MgRuCuGa in F-43m, cubic
functional: DFT-r2SCAN
ħω_p (intraband, unscreened): 5.81 eV
energy of the lowest plasmon mode: 17.55 eV
localized surface plasmon resonance quality factor −ε<sub>1</sub>/ε<sub>2</sub> at 633 nm: 0.40
α<sub>s</sub> (opaque sample): 39 %
luminous transmittance of a 10 nm thick film: 37 %
average interband contribution to Im(ε) in the 800–2500 nm range: 24

Zr3MoAl8 in R3m
functional: DFT-r2SCAN
ħω_p (intraband, unscreened): 3.04 eV
energy of the lowest plasmon mode: 16.93 eV
α<sub>s</sub> (opaque sample): 44 %
luminous transmittance of a 10 nm thick film: 19 %
width of the energy range where the principal components of Re ε differ in sign: 0.00 eV
average interband contribution to Im(ε) in the 800–2500 nm range: 38

Y<sub>2</sub>H<sub>2</sub>S in P-3m1, trigonal
functional: DFT-r2SCAN
ħω_p (intraband, unscreened): 3.55 eV
smallest principal Drude plasma energy ħω_p: 3.28 eV
energy of the lowest plasmon mode: 14.22 eV
α<sub>s</sub> (opaque sample): 55 %
luminous transmittance of a 10 nm thick film: 45 %
width of the energy range where the principal components of Re ε differ in sign: 0.00 eV

MgRhPt<sub>2</sub> in P4/mmm, tetragonal
functional: DFT-r2SCAN
ħω_p (intraband, unscreened): 6.32 eV
smallest principal Drude plasma energy ħω_p: 5.91 eV
energy of the lowest plasmon mode: 19.67 eV
localized surface plasmon resonance quality factor −ε<sub>1</sub>/ε<sub>2</sub> at 633 nm: 1.0
α<sub>s</sub> (opaque sample): 26 %
luminous transmittance of a 10 nm thick film: 20 %

La<sub>2</sub>Cu<sub>3</sub>Zn<sub>2</sub> in Cmcm, orthorhombic
functional: DFT-r2SCAN
ħω_p (intraband, unscreened): 3.41 eV
smallest principal Drude plasma energy ħω_p: 3.03 eV
energy of the lowest plasmon mode: 12.27 eV
localized surface plasmon resonance quality factor −ε<sub>1</sub>/ε<sub>2</sub> at 633 nm: 0.55
α<sub>s</sub> (opaque sample): 34 %
luminous transmittance of a 10 nm thick film: 29 %

Ca<sub>2</sub>Al<sub>3</sub>Si<sub>4</sub> in Cmc2<sub>1</sub>, orthorhombic
functional: DFT-r2SCAN
ħω_p (intraband, unscreened): 3.85 eV
smallest principal Drude plasma energy ħω_p: 2.52 eV
energy of the lowest plasmon mode: 15.11 eV
localized surface plasmon resonance quality factor −ε<sub>1</sub>/ε<sub>2</sub> at 633 nm: 0.18
α<sub>s</sub> (opaque sample): 34 %
luminous transmittance of a 10 nm thick film: 13 %

Sr<sub>4</sub>Mg<sub>3</sub>Ag in P4/mmm, tetragonal
functional: DFT-r2SCAN
ħω_p (intraband, unscreened): 4.28 eV
smallest principal Drude plasma energy ħω_p: 4.02 eV
energy of the lowest plasmon mode: 8.63 eV
localized surface plasmon resonance quality factor −ε<sub>1</sub>/ε<sub>2</sub> at 633 nm: 0.10
α<sub>s</sub> (opaque sample): 35 %
luminous transmittance of a 10 nm thick film: 36 %

La5Pd5Pt2 in C2/m
functional: DFT-r2SCAN
ħω_p (intraband, unscreened): 2.80 eV
smallest principal Drude plasma energy ħω_p: 2.49 eV
energy of the lowest plasmon mode: 10.19 eV
α<sub>s</sub> (opaque sample): 47 %
luminous transmittance of a 10 nm thick film: 33 %
width of the energy range where the principal components of Re ε differ in sign: 0.00 eV